First-principles data

| Formula | Symmetry | Case | Functional | Surface energy per unit area [J m-2] |
|---|---|---|---|---|
| PtSnSe | Pca21 | (100) surface, ending in SnSe over 2 Pt | DFT (r2SCAN) | 1.04 |
| diindium tritelluride | Imm2, #44 | (010) surface, outermost layer In, subsurface Te | r2SCAN+rVV10 | 0.51 |
| lanthanum(III) molybdate | C2/c, #15 | (010) surface, outermost layer 2 O, subsurface 4 O | DFT (r2SCAN) | 0.49 |
| Hf3C2N | Immm, #71 | (011) surface, outermost layer half a layer of N, subsurface Hf | DFT (r2SCAN) | 2.75 |